Calculated properties

Formula; Space group; Case; Theory; Remark; γ_surf [J/m^2]
MgMnGe; P4/nmm; (100) surface, 9.7 Å film; r²SCAN; doubtful: it includes the strain energy of another functional's geometry; 1.19
NbWO₄; Cmmm, #65; (010) face, d_slab = 7.0 Å; GGA-PBE; doubtful: it includes the strain energy of another functional's geometry; 0.90
Pd₃P; Pnma, #62; (010) face, d_slab = 3.7 Å; SevenNet-0 (machine-learned potential); -; 1.18
NaSi₂; P4₁32, #213; (001) face, d_slab = 4.8 Å; GGA-PBE; doubtful: it includes the strain energy of another functional's geometry; 0.57
Hf₃Ge₂; P4/mbm, #127; (100) face, d_slab = 7.2 Å; PET-OMat-S (machine-learned potential); -; 2.07
B₂NP; R3m, #160; (112̄0) face, d_slab = 7.3 Å; vdW-DF2; doubtful: it includes the strain energy of another functional's geometry; 0.40
rutile GeO₂; -; (110) face, d_slab = 9.4 Å; r²SCAN; -; 1.27
Mg₃P₂; Pn3̄m, #224; (111) face, d_slab = 3.5 Å; PET-OMAD-S+D3(BJ) (machine-learned potential); -; 0.84
AlInSc₃N₅; I4mm, #107; (110) face, d_slab = 8.9 Å; PET-OMat-S (machine-learned potential); -; 0.87
CdHgTe2; R3m; (11-20) surface, 7.1 Å film; GGA-PBE; -; 0.18
η2-CuAl; -; (100) face, d_slab = 6.0 Å; GGA-PBE; -; 1.36
Na3As-type Na₃Sb; -; (0001) face, d_slab = 4.7 Å; GGA-PBE; doubtful: it includes the strain energy of another functional's geometry; 0.27
MgSnCS; R3m; (11-20) surface, 5.7 Å film; r²SCAN; doubtful: it includes the strain energy of another functional's geometry; -0.21
Al2GaP2As; P3m1; (11-20) surface, 7.9 Å film; GGA-PBEsol; doubtful: it includes the strain energy of another functional's geometry; 0.86
CuPt-ordered In₀.₅Ga₀.₅As; -; (112̄0) face, d_slab = 8.3 Å; PET-OMat-S+D3(BJ) (machine-learned potential); -; 0.67
chalcopyrite MgSiAs₂; I4̄2d, #122; (110) face, d_slab = 10.5 Å; revPBE+D3(BJ); doubtful: it includes the strain energy of another functional's geometry; 1.00